Simulation summary

We ran r²SCAN on BaGeTeO6 (P312, trigonal) and found that its formation energy per atom is -2.0 eV/atom. We ran r²SCAN+rVV10 on HfInBiSe (P2, monoclinic) and found that its formation energy per atom is -0.7 eV/atom. We ran r²SCAN+rVV10 on Fe2SiO3Se (Ima2) and found that its formation energy per atom is -1.6 eV/atom. We ran r²SCAN+U on MgFe4O5 (P-1, triclinic) and found that its formation energy per atom is -1.7 eV/atom.